Simulation summary

| Compound | Symmetry | Method | Result |
|---|---|---|---|
| KNbF6 | Fm-3m | r²SCAN | mass density 2.17 g/cc; E_hull (compound itself excluded from the hull) 14 meV/atom; energy of cohesion 4.96 eV per atom |
| NbVB₄ | Immm, #71 | r²SCAN | mass density 6.01 g/cc; E_hull (compound itself excluded from the hull) 33 meV/atom; energy of cohesion 6.71 eV per atom; DOS at EF 0.29 per eV per atom |
| Rb₃NaPbO₄ | P1̄, #2 | r²SCAN | mass density 4.84 g/cc; E_hull (compound itself excluded from the hull) 15 meV/atom; energy of cohesion 3.32 eV per atom |
| MgPtTe | F4̄3m, #216 | r²SCAN+rVV10 | mass density 9.08 g/cc; E_hull (compound itself excluded from the hull) 77 meV/atom; energy of cohesion 4.19 eV per atom; DOS at EF 0.13 per eV per atom |
| Na2OsTaO6 | P21/c | r²SCAN | mass density 7.49 g/cc; energy of cohesion 5.69 eV per atom; DOS at EF 0.053 per eV per atom |
| BiAs₂Te₃I₃ | P31m, #157 | r²SCAN+rVV10 | mass density 5.99 g/cc; E_hull (compound itself excluded from the hull) 11 meV/atom; energy of cohesion 2.50 eV per atom |
| AcSCl | P4/nmm, #129 | r²SCAN | mass density 5.44 g/cc; E_hull (compound itself excluded from the hull) 11 meV/atom; energy of cohesion 5.29 eV per atom |
| Pb₃S₂Br₂ | R3̄m, #166 | r²SCAN+rVV10 | mass density 6.74 g/cc; E_hull (compound itself excluded from the hull) 26 meV/atom; energy of cohesion 3.44 eV per atom |